Pd3CrO6 (space group Cmmm)
functional: HSE06
theoretical least direct gap: 0.71 eV

orthorhombic Hf2Sn (space group Pnma)
functional: r2SCAN
interband ε2 (0.5 eV): 45
interband ε2 (0.75 eV): 41
interband ε2 (1 eV): 38
interband ε2 (1.25 eV): 29
interband ε2 (1.5 eV): 24
interband ε2 (2 eV): 22

Cr2AlB2 MAB phase
functional: r2SCAN
remark: metallic, and in good metals electrons carry most of the heat
electronic thermal conductivity by Wiedemann Franz at 300 K (PBEsol): 78 W/(m K)
bulk over shear modulus: 1.13
longitudinal sound speed: 9.13 km/s
transverse sound speed: 5.81 km/s
mean sound speed: 6.39 km/s
Debye temperature: 901 K
minimum lattice thermal conductivity: 2.6 W/(m K)

cryolite (sodium hexafluoroaluminate)
functional: r2SCAN
mean electron effective mass: 0.57 m_e